HISS gives a Ga dangling bond with N_3 back-bonding and an added F, near the Si3N4/GaN interface on the polar faces (0.6 Å inside GaN from interface 1, Si3N4/GaN on the (0001) Ga face) (remark: one site in one model; a metastable level in HSE06; a lower structure may be missing; the passivant also bonds to other atoms; involves a charge at which the stack's own anions bond to each other; the carrier is trapped on other atoms nearby; the same calculation in HSE06 missed its lab check) a (+2/+1) charge transition level above the VBM of GaN of 1.00 eV.
HISS predicts that interstitial O near the interface of SiO2 on the polar faces of GaN (5.1 Å into the GaN from interface 2, the N face, (000-1), of GaN against SiO2, bonded to 4 Ga at charge +2, bonded to 3 Ga at charge -2) (remark: one site in one model; a metastable level in HSE06; the same calculation in HSE06 missed its lab check) has a (0/-1) charge transition level above the VBM of GaN of 3.93 eV and a (-1/-2) charge transition level above the VBM of GaN of 2.70 eV.